Simulation summary

| compound | space group | functional | result |
|---|---|---|---|
| calcium copper oxide CaCu<sub>2</sub>O<sub>2</sub> | I4<sub>1</sub>/amd | PBE | cell length a 5.338 Å; cell length c 9.504 Å; density ρ 4.885 g/cm^3; mean nearest-neighbour distance 1.941 Å; minimum distance from Cu to its nearest neighbors 1.859 Å; distance from Cu to its farthest first-shell neighbor 1.859 Å |
| Ni<sub>3</sub>Cu<sub>3</sub>Sn<sub>2</sub> intermetallic | Pmm2 | PBEsol | cell length a 4.271 Å; cell length b 5.341 Å; cell length c 4.564 Å; density ρ 9.636 g/cm^3; mean nearest-neighbour distance 2.562 Å |